DFT (r2SCAN) predicts that a free-standing 5.12 nm thick (111) film of Ir (Fm-3m) (23 atomic layers, 300 K, current along [1-21]) (remark: not checked against measurements) has a ballistic conductance normalised to width of 111 G₀/nm, a Sharvin conductance per unit cross section GSh/A of 1.68 ×10¹⁵ S/m², an area-normalized ballistic conductance relative to bulk of 0.845 and a σ/σ_bulk (same constant τ) of 0.756.

DFT (r2SCAN) gives an unsupported (0001) film with a thickness of 1.3 nm, made of TaN (P-6m2) (9 atomic planes, Ta termination on each side, ordered O adsorption on the top surface at 6.7 atoms nm⁻², [1-100] transport at 300 K) (remark: not checked against measurements; a slightly lower magnetic state may exist) a Sharvin conductance per width GSh/W at a Fermi-level offset of -0.2 eV of 8.64 G₀/nm, a Sharvin conductance per width GSh/W at a Fermi-level offset of -0.1 eV of 8.53 G₀/nm, a Sharvin conductance per width GSh/W at a Fermi-level offset of +0.1 eV of 6.55 G₀/nm and a Sharvin conductance per width GSh/W at a Fermi-level offset of +0.2 eV of 5.40 G₀/nm.

PBEsol on rescaled r2SCAN geometries predicts that an unsupported (110) film with a thickness of 2.92 nm, made of PtAl2 (Fm-3m) (conduction along [001] at 300 K, 14 atomic planes thick) (remark: not checked against measurements) has a ballistic conductance normalised to width of 26.0 G₀/nm, a Sharvin conductance per unit cross section GSh/A of 0.690 ×10¹⁵ S/m², an area-normalized ballistic conductance relative to bulk of 0.749 and a σ/σ_bulk (same constant τ) of 0.544.

DFT (r2SCAN) gives a free-standing 0.41 nm thick (112) film of Pt2Si (I4/mmm) (2 atomic layers, 300 K, current along [1-10]) (remark: not checked against measurements) a ballistic conductance normalised to width of 3.41 G₀/nm, a Sharvin conductance per unit cross section GSh/A of 0.648 ×10¹⁵ S/m², an area-normalized ballistic conductance relative to bulk of 1.20 and a σ/σ_bulk (same constant τ) of 0.698.

DFT (r2SCAN) predicts that an unsupported (100) film with a thickness of 1.07 nm, made of Cu (Fm-3m) (thickness: 6 atomic layers, top-side adsorbate: ordered N at 7.8 atoms/nm², temperature: 300 K, transport direction: [011]) (remark: not checked against measurements; the adsorbed layer is unstable against desorbing as molecules) has a ballistic conductance normalised to width of 9.55 G₀/nm, a Sharvin conductance per unit cross section GSh/A of 0.690 ×10¹⁵ S/m², an area-normalized ballistic conductance relative to bulk of 0.587, a σ/σ_bulk (same constant τ) of 0.469 and a ballistic conductance relative to the clean film along the same crystal direction of 0.605.

PBEsol on rescaled r2SCAN geometries gives an unsupported (100) film with a thickness of 1.68 nm, made of PtSi (Pnma) (24-atomic-layer slab, both surfaces Si-terminated, unrelaxed spacing of 0.96 Å to the subsurface Pt layer, T = 300 K, transport along [010]) (remark: not checked against measurements) a ballistic conductance normalised to width of 7.57 G₀/nm, a Sharvin conductance per unit cross section GSh/A of 0.350 ×10¹⁵ S/m², an area-normalized ballistic conductance relative to bulk of 0.805 and a σ/σ_bulk (same constant τ) of 0.693.

PBEsol + non-self-consistent spin-orbit coupling on rescaled r2SCAN geometries predicts that an unsupported (112) film with a thickness of 1.13 nm, made of NbAs (I41md) (10-atomic-layer slab with inequivalent surfaces, ordered O overlayer adsorbed on the Nb-terminated top at a coverage of 3.2 atoms nm⁻², current in the [1-10] direction at 300 K) (remark: not checked against measurements; functionals differ widely on its moments) has a Sharvin conductance per width GSh/W at a Fermi-level offset of -0.2 eV of 1.16 G₀/nm, a Sharvin conductance per width GSh/W at a Fermi-level offset of -0.1 eV of 1.46 G₀/nm, a Sharvin conductance per width GSh/W at a Fermi-level offset of +0.1 eV of 2.07 G₀/nm and a Sharvin conductance per width GSh/W at a Fermi-level offset of +0.2 eV of 2.93 G₀/nm.

DFT (r2SCAN) predicts that an unsupported (110) film with a thickness of 0.22 nm, made of Ru2Al3 (I4/mmm) (1 monolayer, 300 K, transport along [1-10]) (remark: not checked against measurements; magnetic here, unlike the bulk, perhaps spuriously) has a Sharvin conductance per width GSh/W at a Fermi-level offset of -0.2 eV of 3.70 G₀/nm, a Sharvin conductance per width GSh/W at a Fermi-level offset of -0.1 eV of 4.10 G₀/nm, a Sharvin conductance per width GSh/W at a Fermi-level offset of +0.1 eV of 4.12 G₀/nm and a Sharvin conductance per width GSh/W at a Fermi-level offset of +0.2 eV of 4.06 G₀/nm.

RPBE on rescaled r2SCAN geometries gives an unsupported (0001) film with a thickness of 1.08 nm, made of Os (P63/mmc) (thickness: 5 atomic layers, top-side adsorbate: ordered H at 7.7 atoms/nm², temperature: 300 K, transport direction: [11-20]) (remark: not checked against measurements) a Sharvin conductance per width GSh/W at a Fermi-level offset of -0.2 eV of 16.3 G₀/nm, a Sharvin conductance per width GSh/W at a Fermi-level offset of -0.1 eV of 17.7 G₀/nm, a Sharvin conductance per width GSh/W at a Fermi-level offset of +0.1 eV of 18.2 G₀/nm and a Sharvin conductance per width GSh/W at a Fermi-level offset of +0.2 eV of 18.6 G₀/nm.

DFT (r2SCAN) predicts that an unsupported (10-10) film with a thickness of 0.37 nm, made of TaSi2 (P6222) (5-layer slab, Si-terminated on both sides, outermost Si–Si interlayer spacing 0.66 Å before relaxation, transport along [0001] at 300 K) (remark: not checked against measurements) has a Sharvin conductance per width GSh/W at a Fermi-level offset of -0.2 eV of 1.72 G₀/nm, a Sharvin conductance per width GSh/W at a Fermi-level offset of -0.1 eV of 1.64 G₀/nm, a Sharvin conductance per width GSh/W at a Fermi-level offset of +0.1 eV of 2.07 G₀/nm and a Sharvin conductance per width GSh/W at a Fermi-level offset of +0.2 eV of 2.24 G₀/nm.

DFT (r2SCAN) predicts that a free-standing 0.65 nm thick (111) film of HfN (Fm-3m) (5 atomic layers, both faces Hf-terminated, 300 K, current along [1-21]) (remark: not checked against measurements; magnetic here, unlike the bulk, perhaps spuriously) has a Sharvin conductance per width GSh/W at a Fermi-level offset of -0.2 eV of 7.34 G₀/nm, a Sharvin conductance per width GSh/W at a Fermi-level offset of -0.1 eV of 6.12 G₀/nm, a Sharvin conductance per width GSh/W at a Fermi-level offset of +0.1 eV of 3.61 G₀/nm and a Sharvin conductance per width GSh/W at a Fermi-level offset of +0.2 eV of 3.31 G₀/nm.

DFT (r2SCAN) gives an unsupported (112) film with a thickness of 0.91 nm, made of Al3Ti (I4/mmm) (D0₂₂ structure, 4 atomic layers, 300 K, current along [1-10]) (remark: not checked against measurements; magnetic here, unlike the bulk, perhaps spuriously; functionals differ widely on its moments) a ballistic conductance normalised to width of 4.46 G₀/nm, a Sharvin conductance per unit cross section GSh/A of 0.378 ×10¹⁵ S/m², an area-normalized ballistic conductance relative to bulk of 0.766, a σ/σ_bulk (same constant τ) of 0.456 and a majority-spin ballistic conductance fraction G_maj/(G_maj + G_min) of 49 %.

RPBE on rescaled r2SCAN geometries gives a free-standing 3.11 nm thick (10-10) film of Re (P63/mmc) (26 atomic layers, both faces Re-terminated and cut 0.80 Å above the next layer, 300 K, current along [0001]) (remark: not checked against measurements) a ballistic conductance normalised to width of 43.8 G₀/nm, a Sharvin conductance per unit cross section GSh/A of 1.08 ×10¹⁵ S/m², an area-normalized ballistic conductance relative to bulk of 0.727 and a σ/σ_bulk (same constant τ) of 0.528.

r2SCAN on rescaled PBEsol geometries predicts that an unsupported (111) film with a thickness of 1.4 nm, made of Ni (Fm-3m) (conduction along [10-1] at 300 K, 7 atomic planes thick) (remark: not checked against measurements) has a Sharvin conductance per width GSh/W at a Fermi-level offset of -0.2 eV of 26.0 G₀/nm, a Sharvin conductance per width GSh/W at a Fermi-level offset of -0.1 eV of 26.6 G₀/nm, a Sharvin conductance per width GSh/W at a Fermi-level offset of +0.1 eV of 27.8 G₀/nm and a Sharvin conductance per width GSh/W at a Fermi-level offset of +0.2 eV of 27.9 G₀/nm.

DFT (r2SCAN) gives an unsupported (10-10) film with a thickness of 0.8 nm, made of Pd2Al3 (P-3m1) (7-atomic-layer slab, Al termination on both surfaces, 300 K, current ∥ [1-210]) (remark: not checked against measurements) a Sharvin conductance per width GSh/W at a Fermi-level offset of -0.2 eV of 3.84 G₀/nm, a Sharvin conductance per width GSh/W at a Fermi-level offset of -0.1 eV of 4.18 G₀/nm, a Sharvin conductance per width GSh/W at a Fermi-level offset of +0.1 eV of 4.42 G₀/nm and a Sharvin conductance per width GSh/W at a Fermi-level offset of +0.2 eV of 5.51 G₀/nm.

RPBE on rescaled r2SCAN geometries predicts that an unsupported (010) film with a thickness of 1.24 nm, made of TiSi2 (Fddd) (a the smallest lattice constant and c the largest, thickness 18 atomic layers, Si outermost on each face with the cut 0.72 Å above the next Ti layer, ordered one-sided adsorption of 4.9 O atoms per square nanometer on top, conduction parallel to [10-1] at 300 K) (remark: not checked against measurements) has a ballistic conductance normalised to width of 6.64 G₀/nm, a Sharvin conductance per unit cross section GSh/A of 0.412 ×10¹⁵ S/m², an area-normalized ballistic conductance relative to bulk of 0.716, a σ/σ_bulk (same constant τ) of 0.494 and a ballistic conductance relative to the clean film along the same crystal direction of 0.903.

RPBE on rescaled r2SCAN geometries gives a free-standing 1.18 nm thick (111) film of Mo (Im-3m) (13 atomic layers, with 5.8 Cl atoms/nm² adsorbed in an ordered layer on the top face, 300 K, current along [10-1]) (remark: not checked against measurements) a ballistic conductance normalised to width of 6.45 G₀/nm, a Sharvin conductance per unit cross section GSh/A of 0.420 ×10¹⁵ S/m², an area-normalized ballistic conductance relative to bulk of 0.359, a σ/σ_bulk (same constant τ) of 0.112 and a ballistic conductance relative to the clean film along the same crystal direction of 0.830.

DFT (r2SCAN) predicts that a free-standing 0.84 nm thick (100) film of ScAl (Pm-3m) (5 atomic layers, both faces Al-terminated, 300 K, current along [011]) (remark: not checked against measurements) has a ballistic conductance normalised to width of 5.46 G₀/nm, a Sharvin conductance per unit cross section GSh/A of 0.501 ×10¹⁵ S/m², an area-normalized ballistic conductance relative to bulk of 1.30 and a σ/σ_bulk (same constant τ) of 1.28.

RPBE on rescaled r2SCAN geometries gives an unsupported (100) film with a thickness of 1.75 nm, made of CoSi (P213) (thickness: 32 atomic layers, both terminations: Co/Si, cut 0.87 Å above the next Co/Si layer, top-face adsorbate: O (ordered, 5.2 atoms/nm²), T: 300 K, current: in-plane <100> axis of higher conductance) (remark: not checked against measurements) a Sharvin conductance per width GSh/W at a Fermi-level offset of -0.2 eV of 4.84 G₀/nm, a Sharvin conductance per width GSh/W at a Fermi-level offset of -0.1 eV of 4.14 G₀/nm, a Sharvin conductance per width GSh/W at a Fermi-level offset of +0.1 eV of 4.03 G₀/nm and a Sharvin conductance per width GSh/W at a Fermi-level offset of +0.2 eV of 4.12 G₀/nm.

PBEsol + non-self-consistent spin-orbit coupling on rescaled r2SCAN geometries predicts that an unsupported (0001) film with a thickness of 3.92 nm, made of Ta2N (P-3m1) (24-atomic-layer slab, both surfaces Ta-terminated, unrelaxed spacing of 1.26 Å to the subsurface N layer, T = 300 K, transport along [1-100]) (remark: not checked against measurements) has a ballistic conductance normalised to width of 24.2 G₀/nm, a Sharvin conductance per unit cross section GSh/A of 0.481 ×10¹⁵ S/m², an area-normalized ballistic conductance relative to bulk of 0.730 and a σ/σ_bulk (same constant τ) of 0.600.

RPBE on rescaled r2SCAN geometries gives a free-standing 1.25 nm thick (101) film of IrSi (Pnma) (18 atomic layers, both faces Ir-terminated and cut 0.21 Å above the next Si layer, 300 K, current along [010]) (remark: not checked against measurements; functionals differ widely on its moments) a Sharvin conductance per width GSh/W at a Fermi-level offset of -0.2 eV of 8.48 G₀/nm, a Sharvin conductance per width GSh/W at a Fermi-level offset of -0.1 eV of 10.3 G₀/nm, a Sharvin conductance per width GSh/W at a Fermi-level offset of +0.1 eV of 9.84 G₀/nm and a Sharvin conductance per width GSh/W at a Fermi-level offset of +0.2 eV of 9.77 G₀/nm.

RPBE on rescaled r2SCAN geometries gives a free-standing 1.27 nm thick (10-10) film of Ti (P63/mmc) (10 atomic layers, both faces Ti-terminated and cut 0.85 Å above the next layer, 300 K, current along [0001]) (remark: not checked against measurements; functionals differ widely on its moments) a Sharvin conductance per width GSh/W at a Fermi-level offset of -0.2 eV of 7.34 G₀/nm, a Sharvin conductance per width GSh/W at a Fermi-level offset of -0.1 eV of 7.65 G₀/nm, a Sharvin conductance per width GSh/W at a Fermi-level offset of +0.1 eV of 9.95 G₀/nm and a Sharvin conductance per width GSh/W at a Fermi-level offset of +0.2 eV of 12.0 G₀/nm.

DFT (r2SCAN) predicts that a free-standing 0.42 nm thick (110) film of Al3Zr (I4/mmm) (D023 structure, 3 atomic layers, both faces Al-terminated, 300 K, current along [1-1-1]) (remark: not checked against measurements; partly reconstructed from the ideal cut) has a ballistic conductance normalised to width of 1.51 G₀/nm, a Sharvin conductance per unit cross section GSh/A of 0.276 ×10¹⁵ S/m², an area-normalized ballistic conductance relative to bulk of 0.880 and a σ/σ_bulk (same constant τ) of 0.509.

DFT (r2SCAN) predicts that an unsupported (0001) film with a thickness of 3.02 nm, made of MoP (P-6m2) (19 atomic planes, Mo termination on each side, ordered H adsorption on the top surface at 5.5 atoms nm⁻², [11-20] transport at 300 K) (remark: not checked against measurements) has a ballistic conductance normalised to width of 19.8 G₀/nm, a Sharvin conductance per unit cross section GSh/A of 0.508 ×10¹⁵ S/m², an area-normalized ballistic conductance relative to bulk of 0.847, a σ/σ_bulk (same constant τ) of 0.559 and a ballistic conductance relative to the clean film along the same crystal direction of 0.888.